DFT results

Compound & Case & Theory & Remark & Lattice thermal conductivity at 300 K (1e21 defects/cm³) [W/(m K)] \\
\hline
3C-CSi & Pb dopant on a C site, neutral & r2SCAN + T-matrix and Boltzmann transport & this method missed its lab check; rough, as it's largely extrapolated to long waves & 38.6 \\